Simulation summary

hexagonal GaN, V<sub>Ga</sub>-Al<sub>Ga</sub> associate, charge 0, spin 3/2, about Cs symmetry, nucleus: N with 1 Al at 1.87 Å and 2 Ga at 1.92 Å, 3.51 Å from the atom with the most spin | HSE06 | isotropic ¹⁴N hyperfine coupling a: 11.5 MHz | axial ¹⁴N hyperfine coupling b (A∥ = a + 2b): 9.37 MHz | quadrupole coupling eQVzz/h of ¹⁴N: 2.83 MHz | field-gradient asymmetry η: 0.48 | net spin on the atom (in its Voronoi cell): 0.601 electrons | net s spin on the atom (in its PAW sphere): 0.020 electrons
polar Pca2₁ phase of ZrO<sub>2</sub> with 6.25 cat.% Ce, (001) film, -3% biaxial strain, Zr<sub>30</sub>Ce<sub>2</sub>O<sub>64</sub> SQS cell, homogeneous polarization switching via Pbcm with O crossing the cation planes | LDA (remark: the same calculation in r2SCAN+rVV10 missed its lab check; real films switch at far lower fields) | intrinsic coercive field from the path's steepest slope (forward): 16.9 MV/cm | intrinsic coercive field from the path's steepest slope (backward): 16.9 MV/cm
IrSi in Pnma, randomly placed interstitial O atoms, 12.0 per 100 lattice sites, atoms at rest, averaged over directions | r2SCAN + Kubo-Greenwood on PBEsol geometries (remark: not checked against measurements; the true value may be far higher, owing to localization; part may come from the host's own distortion; a cell changed shape, which a film might not allow) | residual resistivity: 473 μΩ cm | residual resistivity per defect concentration: 39 μΩ cm per % of sites
OSG (SiCOH) with two methyl groups per three Si atoms (modeled as Si<sub>27</sub>C<sub>18</sub>O<sub>45</sub>H<sub>54</sub>), one CO2 molecule, at the migration bottleneck of one glass model, centred 1.99 Å from the nearest atom before gas insertion, tightest contact 2.29 Å from guest O to host H | transition-state theory on r2SCAN+rVV10 (remark: not checked against measurements; the glass is a bond-switching model; one of the path's saddles is unconfirmed, so the barrier may be too low; a lower path may be missing; uncertain by an order of magnitude or more; a real film may be far more permeable) | log10 of the permeability in mol/(m s Pa) (that cell's, dilute gas, 25 °C): -15.4 | log10 of the permeability in mol/(m s Pa) (that cell's, dilute gas, 200 °C): -15.2 | log10 of the permeability in mol/(m s Pa) (that cell's, dilute gas, 400 °C): -15.1
Rh_3 on the (101) surface of α-cristobalite SiO<sub>2</sub> bearing 4.9 F atoms per nm², unreacted with the surface | r2SCAN+rVV10 (remark: this method missed its lab check; rests on an intact structure that is metastable against reacting with the surface; the flat form isn't level) | energy of the heaped or upright form less the flat-lying form: 0.07 eV
beta-Si3N4 in P63/m, Cr on Si's site, charge +1, spin 1/2, about Cs symmetry, nucleus: Si with 4 N at 1.72 to 1.76 Å, 3.11 Å from the atom with the most spin, mean of 2 alike | HSE06 | net spin on the atom (in its Voronoi cell): 0.003 electrons | net d spin on the atom (in its PAW sphere): 0.001 electrons
gaseous MeCpH⁺, doublet, cation of: 1-methylcyclopentadiene | ωB97X-D3(BJ) | zero-point energy: 3.285 eV
Ga1 In1 O4 Zn1 in #10, H<sub>i</sub>-Sn<sub>Ga</sub> associate, cation-ordered cell, M = 1 μB at charge +1, M = 0 μB at charge 0, metastable structure in charge state 0 | HSE06 (remark: one charge is never the lowest (negative U); the pair isn't bound at some charges; one vibration describes it poorly; from an extrapolated curve; such values missed their lab check) | Huang Rhys factor (charge 0, from the geometry of charge +1): 61
the reaction N(CH3)2* → CH3NCH2* + H* on Si-terminated hexagonal MoSi2(10-11) | rev-vdW-DF2 (remark: not checked against measurements) | reaction energy (each species adsorbed separately): -0.11 eV
gas-phase reaction La(SMe)3 → La(SMe)2 + SMe | a collision-limit estimate on PBE0-D3(BJ) (remark: not checked against measurements) | log10 of an upper bound on the high-pressure rate constant in s⁻¹ (200 °C): -21.6 | log10 of an upper bound on the high-pressure rate constant in s⁻¹ (300 °C): -14.4 | log10 of an upper bound on the high-pressure rate constant in s⁻¹ (400 °C): -9.3
P substituting for Si at the Σ5 (310)[001] symmetric tilt grain boundary in fluorite CoSi2, GB solute coverage = 1.12 atoms nm⁻² | PBEsol + Landauer transport (remark: the same calculation in r2SCAN missed its lab check on pure metals' clean boundaries; a lower structure may exist; may not be converged) | specific resistance added to the clean boundary's: 0.080 fΩ m² | specific resistance: 2.31 fΩ m² | mean electron reflection probability: 65.1 % | Landauer conductance per area: 0.2819 ×10¹⁵ S/m²
aqueous-phase attack of the OH⁻ ion that cleaves the Si–N bond of Si(NH₂)₃-NHSi(OH)₃ (a cluster representing silicon nitride), plus 3 explicit H2O, etchant conc. 1 M, proceeding associatively | r2SCAN-D4/SMD//B3LYP-D4 (remark: this method missed its lab check; in ωB97M-V/SMD it lies below a neighboring minimum, so is no barrier from that side) | Gibbs energy of the second transition state relative to the separated reactants (2 H transfers, 25 °C): 17.8 kJ/mol | Gibbs energy of the fourth transition state relative to the separated reactants (H transfer, 25 °C): -15.2 kJ/mol
tetragonal ZrO<sub>2</sub>:Si (P42/nmc, Si at 6.25% of cations), ε<sub>xx</sub> = ε<sub>yy</sub> = +1% referred to the polar phase's (001) plane, this phase's own lowest-energy orientation, one SQS realization, Zr<sub>30</sub>Si<sub>2</sub>O<sub>64</sub> | r2SCAN+rVV10 (remark: not checked against measurements; the tetragonal cell is distorted, and is tetragonal only on average) | shortest edge of the pseudocubic cell: 5.031 Å | middle edge of the pseudocubic cell: 5.099 Å | longest edge of the pseudocubic cell: 5.359 Å
the gas-phase dissociative ionization e⁻ + Fe(CO)3(NMe3) → Fe(CO)3 + NMe3⁺ + 2 e⁻ | B2GP-PLYP-D3(BJ)//ωB97X-D3(BJ) (remark: not checked against measurements; spin-contaminated) | thermochemical threshold energy at 0 K: 8.75 eV
polar orthorhombic (Pca21) HfO2 with Ba on 3.12% of the cation sites and Nb on 6.25% of the cation sites, stress-free, one quasi-random Hf29Nb2BaO64 cell, single domain, axis 1 the long one and 3 along the polarization as counted from fluorite | HSE06 (remark: not checked against measurements) | piezoelectric constant d33: -1.8 pm/V | piezoelectric constant d31: -6.4 pm/V | piezoelectric constant d32: -1.3 pm/V | piezoelectric constant d15: -3.6 pm/V | piezoelectric constant d24: 7.5 pm/V | piezoelectric constant d33,f of a clamped film (along c): -3.79 pm/V
N–Si bond cleavage in adsorbed SiN on Ru(10-15), leaving N* and Si* | RPBE//rev-vdW-DF2 (remark: not checked against measurements) | reaction energy (each species adsorbed separately): -0.65 eV
the reaction MoO2Cl2* + B* → MoO2Cl* + BCl* on Mo(110) precovered with 23.2 B per nm², 1.12 nm² cell | harmonic transition-state theory on rev-vdW-DF2 (remark: this method missed its lab check on clean surfaces' barriers; the barrier may be far too high, as the path may not begin at the reactant's lowest pose; may be too fast, as any rise to the separated fragments isn't counted) | log10 of the forward rate constant in s⁻¹ (200 °C, per site at unit coverages): -10.7 | log10 of the forward rate constant in s⁻¹ (300 °C, per site at unit coverages): -6.4 | log10 of the forward rate constant in s⁻¹ (400 °C, per site at unit coverages): -3.3
monoclinic (P21/c) ZrO2 with Ge on 9.38% of the cation sites, stress-free, one quasi-random Zr29Ge3O64 cell | LDA (remark: not checked against measurements; the polar phase is strongly distorted) | energy relative to the polar Pca21 phase: -28.0 meV per formula unit
the reaction SiH2OCH(CH2N(CH3)2)(CH3)* → SiHOCH(CH2N(CH3)2)(CH3)* + H* on Cu(111) | harmonic transition-state theory on rev-vdW-DF2 (remark: this method missed its lab check on barriers) | log10 of the forward rate constant in s⁻¹ (200 °C): 11.9 | log10 of the forward rate constant in s⁻¹ (300 °C): 12.2 | log10 of the forward rate constant in s⁻¹ (400 °C): 12.3 | log10 of the backward rate constant in s⁻¹ (300 °C, per site at unit coverages): 11.4
amorphous In-Ga oxide (In:Ga = 3:1), Ga atom (neighbours O at 1.82, 1.83 and 1.85 Å; H at 1.63 Å; nearest metal Ga at 3.23 Å; 1.63 Å from the defect) at an O vacancy holding one H (charge +1; as H on metal; the missing O was bonded to 3 In and 1 Ga; nearest metals Ga at 1.7 Å, In at 2.2 Å, In at 2.5 Å, Ga at 3.3 Å and In at 3.4 Å) | LAK ΔSCF on r2SCAN geometries (remark: not checked against measurements; a learned potential made the glass; without the cell's charged background, about 0.2 eV higher per unit of positive charge) | core-level Ga 2p binding-energy shift (relative to its element's mean in the defect-free film): 0.40 eV
addition of H⁺ and H<sub>2</sub>PO<sub>2</sub>⁻ to [Ti(OH)<sub>4</sub>(H<sub>2</sub>O)<sub>2</sub>](aq) with loss of H<sub>2</sub>O to produce [Ti(H<sub>2</sub>PO<sub>2</sub>)(OH)<sub>3</sub>(H<sub>2</sub>O)<sub>2</sub>](aq), ligand, in any protonation state: hypophosphite | r2SCAN-D4/SMD//B3LYP-D4 with 12 explicit outer waters (remark: not checked against measurements, and ωB97M-V/SMD's mean absolute error on binding constants is 1.8 log units) | log10 of the equilibrium constant at 25 °C: 6.9
amorphous In<sub>2</sub>O<sub>3</sub> with an amorphous HfO<sub>2</sub> overlayer, In atom (bonded to 5 O at 2.09 to 2.19 Å; 2.6 Å from the defect's centre; 2.4 Å into the amorphous In2O3 from the interface) at an O vacancy with added 2 H (charge +4; 2.1 Å into the amorphous In2O3 from the interface) in a stack | PBEsol ΔSCF on HSE06 geometries (remark: atoms' shifts narrowly missed their lab check; one small model of the interface; the passivant doesn't stay bonded at the defect) | core-level In 3d binding-energy shift (relative to the same atom without the defect): 0.71 eV | initial-state part of the In 3d shift (relative to the same atom without the defect): 0.74 eV | final-state (screening) part of the In 3d shift (relative to the same atom without the defect): -0.03 eV
polar o-phase (Pca21) HfO<sub>2</sub> (011) film with 8 layers of metal ions and vacuum on both sides, slab at +3% equibiaxial strain, polar axis along [001], coverage of 1 OH⁻ (positive face) and 1 H⁺ (negative face) per 39 Å² | HSE06 on r2SCAN+rVV10 geometries (remark: this method missed its lab check; sensitive to the arrangement of H; the k-mesh can miss a band edge) | ionisation energy (from the bulk band edge, polarization's positive face): 8.41 eV | ionisation energy (from the bulk band edge, polarization's negative face): 6.42 eV
Co(O<sub>2</sub>CH)<sub>2</sub> → Co(O<sub>2</sub>CH) + O<sub>2</sub>CH (gas phase) | ωB97M-V//ωB97X-D3(BJ) (remark: not checked against measurements) | bond dissociation energy at 0 K: 4.85 eV